With RPBE, we obtain for a (10-12) slab of hexagonal YPt2Sn intermetallic (P63/mmc) a RPBE-calculated adsorption energy E_ads for CH3 of 0.76 eV, a C adsorption energy (RPBE) of 3.08 eV and a difference in adsorption energy (C minus CH3) calculated with the RPBE functional of 2.32 eV.
With RPBE, we obtain for a (010) slab of orthorhombic Gd2Pt8P (gadolinium platinum phosphide) (Amm2) a RPBE-calculated adsorption energy E_ads for CH3 of 0.06 eV, a C adsorption energy (RPBE) of 2.52 eV and a difference in adsorption energy (C minus CH3) calculated with the RPBE functional of 2.46 eV.
With RPBE, we obtain for the (001) surface of CrMn2SnC (P4/mmm) a RPBE-calculated adsorption energy E_ads for CH3 of 1.16 eV.
Calculations on a (131) slab of orthorhombic SmNiGa2 intermetallic (Cmmm) with RPBE yield a RPBE-calculated adsorption energy E_ads for CH3 of 0.63 eV, a C adsorption energy (RPBE) of 2.50 eV and a difference in adsorption energy (C minus CH3) calculated with the RPBE functional of 1.87 eV.